Simulation summary

At the PBE level, In2AlP3 (I-4m2) shows a shear modulus (Hill average) of 35.76 GPa, a Young's modulus (Hill average) of 91.06 GPa, an elastic constant C11 of 122.8 GPa, an elastic constant C12 of 28.04 GPa and an elastic constant C13 of 50.86 GPa.
According to SCAN, CrZrHfN3 (I4mm) has a density of states within about 0.2 eV of the Fermi level of 0.285 states/eV per atom, a spin polarisation near the Fermi level of 6.64 % and a largest spin moment on one atom of 2.957 μB.
At the vdW-DF-cx level, La2CoFeO6 (P4/mmm) shows a density of states within about 0.2 eV of the Fermi level of 0.565 states/eV per atom, a spin polarisation near the Fermi level of -68.34 % and a largest spin moment on one atom of 2.726 μB.
At the PET-MAD-S 1.6 (machine-learned potential) level, NbW3C2N2 (Pmm2) shows a volume of 10.5 Å³ per atom.
According to PBE, SnSi3O8 (Fmm2) (at 1 GPa) has a volume of 20.3 Å³ per atom.
According to PBE, HfWO5 (Pmn21) (-1% uniaxial strain along [001]) has an electron effective mass of 0.79 electron masses.
At the PBE+D3(BJ) level, YCuF2Cl2 (P4mm) (remark: doubtful) shows a hole mass (harmonic mean over directions) of 1.061 m_e.
At the PBEsol level, InAl2Sb3 (P3m1) (at 4.5 GPa) (remark: without LO-TO splitting) shows a highest zone-center phonon of 344 cm⁻¹.
At the r2SCAN level, ordered Sn0.25Si0.25Ge0.5O2 (P-1) (+0.5% biaxial strain in the (001) plane) shows a calculated smallest direct gap of 2.563 eV.
At the PBE level, ordered Si0.75Sn0.25 (P-4m2) (+1.6% biaxial strain in the (001) plane, other dimensions held) (remark: without LO-TO splitting) shows a highest zone-center phonon of 426 cm⁻¹.
According to LDA, La2RuAlO6 (I4/m) has a magnetic moment of 0.10 μB per atom.
At the LDA level, CoPd2Ni3 (Amm2) shows a density of states within about 0.2 eV of the Fermi level of 1.445 states/eV per atom, a spin polarisation near the Fermi level of -75.02 % and a largest spin moment on one atom of 1.888 μB.
At the PBE level, MoCo4Ni3 (P-4m2) shows a formation energy of 0.01 eV per atom.
At the PET-OMat-S (machine-learned potential) level, Nb4AsP3 (C2) (+2.4% biaxial strain in the (001) plane) shows an energy relative to the unstrained cell of 21.91 meV/atom and a mean in-plane stress, positive in tension of 8.332 GPa.
At the PBEsol level, ordered Sc0.25Ga0.25Al0.5N (Pm) shows a volume of 11.6 Å³ per atom.
At the PBE level, HfCo4Al8 (I4/mmm) shows a volume of 13.8 Å³ per atom.
At the PBE level, ScYSi2O7 (C2) (on the lattice of ScInSi2O7) shows an electron effective mass of 2.04 electron masses.
At the PBE level, Nb2W5 (C2/m) (-1.5% biaxial strain in the (010) plane, other dimensions held) shows a density of states within about 0.2 eV of the Fermi level of 0.417 states/eV per atom, an energy relative to the unstrained cell of 14.94 meV/atom and a mean in-plane stress, positive in tension of -10.06 GPa.
At the PBE+D3(BJ) level, demicheleite-(Br) (bismuth thiobromide) (Pnma) (remark: doubtful) shows a hole mass (harmonic mean over directions) of 0.732 m_e.
According to PBE, ordered Cd0.2Mg0.8S0.8Te0.2 (R3m) (-2% biaxial strain in the (0001) plane) has a calculated band gap of 0.45 eV.
At the PBEsol level, ordered Ga0.75Al0.25N (P-43m) (+1% biaxial strain in the (001) plane) (remark: without LO-TO splitting) shows a highest zone-center phonon of 686 cm⁻¹.
According to PBE+D3(BJ), MgSnO2 (P4mm) (at 2 GPa) (remark: without LO-TO splitting) has a highest zone-center phonon of 600 cm⁻¹.
According to PET-OMAD-S (machine-learned potential), Sn4GeSi7 (Pm) has a shear modulus (Hill average) of 32.08 GPa and a Young's modulus (Hill average) of 82.47 GPa.
At the PBE+D3(BJ) level, GaSbI (P-3m1) shows a volume of 28.9 Å³ per atom.